{"formula": "Ir3Co", "sg": "Imm2", "case": "(100) surface, 5.4 Å film", "xc": "r²SCAN", "remark": "doubtful", "E_vac − EF [eV]": 4.92}
{"formula": "YZnGa₃", "sg": "I4mm, No. 107", "case": "(100) facet, film thickness 12.5 Å", "xc": "r²SCAN", "E_vac − EF [eV]": 4.12}
{"formula": "MoPt5Cu4", "sg": "P4/mmm", "case": "(110) surface, 7.8 Å film", "xc": "GGA-PBEsol", "E_vac − EF [eV]": 5.20}
{"formula": "Mg6RhAg", "sg": "I4/mmm", "case": "(100) surface, 6.8 Å film", "xc": "GGA-PBEsol", "E_vac − EF [eV]": 3.85}